DFT results

At the B3LYP-D4/C-PCM with no outer waters level, aqueous [Ru(SO4)2(H2O)4]²⁻ (octahedral, singlet, ligand bound by 2 sulfuryl O; ligand, in any protonation state: sulfate) shows an O–H bond length for the most positively charged H of 0.970 angstrom, a ZPE of 361.3 kJ mol⁻¹ and a number of atoms coordinated to Ru of 6. At the B3LYP-D4/C-PCM with no outer waters level, [WO<sub>2</sub>(H<sub>3</sub>SiO<sub>4</sub>)<sub>2</sub>(OH)]- in aqueous media (distorted trigonal bipyramidal, singlet, ligand bound by 2 O, protonated at O ×6; ligand, in any protonation state: silicate) shows an O–H bond length for the most positively charged H of 0.969 angstrom, a ZPE of 300.5 kJ mol⁻¹ and a number of atoms coordinated to W of 5. At the B3LYP-D4/C-PCM with no outer waters level, [Pt(C<sub>3</sub>H<sub>4</sub>N<sub>2</sub>)<sub>2</sub>(H<sub>2</sub>O)<sub>2</sub>]2+ in water (square planar, singlet, ligand bound by 2 ring N, protonated at ring N ×2; ligand, in any protonation state: pyrazole) shows an O–H bond length for the most positively charged H of 0.975 angstrom, a ZPE of 522.0 kJ mol⁻¹ and a number of atoms coordinated to Pt of 4. At the B3LYP-D4/C-PCM with no outer waters level, aqueous-phase [Pd(NO<sub>3</sub>)<sub>2</sub>(H<sub>2</sub>O)<sub>2</sub>] (square planar, singlet, ligand bound by 2 O; ligand, in any protonation state: nitrate) shows an O–H bond length for the most positively charged H of 0.975 angstrom, a ZPE of 220.7 kJ mol⁻¹ and a number of atoms coordinated to Pd of 4.